Calculated properties

TiCoSi [P-62m] by rev-vdW-DF2 (remark: doubtful: the average over energy may be far from the value at the Fermi level itself, and can even change the other way) -> density of states within about 0.4 eV of the Fermi level 0.726 states/eV per atom
intermetallic TaW₃Mo₄ [#47] by OFR2 -> density of states within about 0.4 eV of the Fermi level 0.470 states/eV per atom
intermetallic BaAg₄Zn₄ (001) surface [#87], d_slab = 9.1 Å by PBEsol -> calculated band gap 0.00 eV
intermetallic MgZr₄Cu [#123], neutral Cu vacancy (V_Cu), 24-atom cell, chemical potentials of the pure elements by r2SCAN -> formation energy 1.05 eV
cobalt nickel boride (CoNi₂B) [#63], (110) face, d_slab = 7.8 Å by PBEsol -> magnetic moment 0.38 μB/atom
intermetallic CoPdNi₂ (100) surface [#119], d_slab = 7.1 Å by PBEsol -> work function 4.99 eV
potassium ruthenium oxide (KRuO₃) [#14] by HSE06 -> formation energy -1.25 eV/atom
scandium indium chromium sulfide (ScIn₂CrS₆) [#146], neutral antisite Sc on the In sublattice (Sc_In) (site 1 of 2), calculated in a cell of 40 atoms by r²SCAN+rVV10 -> net spin moment of the cell 12 μB, largest spin moment on one atom 2.847 μB
intermetallic AuZn₂Ga [#123] by r²SCAN+SOC -> volume 15.9 Å³/atom
Ca2NbN3 [C2/c] by r2SCAN -> elastic Debye temperature 497.7 K
RbHS [#160] by HSE06 -> calculated band gap 4.18 eV
BeSiSb₂ (110) surface [#122], d_slab = 12.3 Å by LDA -> ionization potential 4.92 eV
VBr2I [Cmcm] by rVV10 -> density of states within about 0.4 eV of the Fermi level 0.618 states/eV per atom, spin polarisation near the Fermi level 92.31 %, largest spin moment on one atom 1.897 μB
VTlF2 [R-3m], (11-20) surface, 8.2 Å film by CHGNet 0.3.0 (machine-learned potential) -> surface energy 0.47 J/m2
LaRhPdSbAs (100) surface [#129], d_slab = 4.5 Å by r²SCAN+SOC (remark: doubtful: it includes the strain energy of another functional's geometry) -> surface energy 0.92 J/m2
zirconium molybdenum boride (ZrMo₂B₄) [#12] by r²SCAN+SOC -> density of states within about 0.4 eV of the Fermi level 0.344 states/eV per atom